Calculated properties

VZn2Al (P4/mmm)
functional: HISS+SOC
remark: without LO-TO splitting
highest optical phonon frequency at Γ: 346 cm⁻¹

Y4Hf3ZrP4 (C2/m)
functional: HISS
volume per atom: 20.7 A^3/atom